Calculated properties

According to hybrid DFT (HSE06), a lithium–calcium defect pair (Li_Al–Ca_Al) in wurtzite aluminum nitride (charge -2, spin 1/2, about Cs symmetry, nucleus: Ca with 5 N at 2.16 to 2.78 Å, part of the defect, 2.16 Å from the atom with the most spin) (remark: the isotropic part lacks core polarization) has a Ca-43 hyperfine principal value with the smallest modulus of -14.9 MHz, a ⁴³Ca principal hyperfine constant A_2 (middle in magnitude) of -15.0 MHz and a largest principal ⁴³Ca hyperfine interaction constant by absolute value of -36.8 MHz.

At the hybrid DFT (HSE06) level, a calcium dopant on a gallium site in β-gallium(III) oxide (C2/m) (charge 0, spin 1/2, on the Ga site with 6 O at a mean 2.00 Å, about C1 symmetry, nucleus: Ca with 6 O at 2.14 to 2.32 Å, part of the defect, 2.32 Å from the atom with the most spin) (remark: the isotropic part lacks core polarization) shows a Ca-43 hyperfine principal value with the smallest modulus of 1.34 MHz, a ⁴³Ca principal hyperfine constant A_2 (middle in magnitude) of 2.64 MHz and a largest principal ⁴³Ca hyperfine interaction constant by absolute value of 2.73 MHz.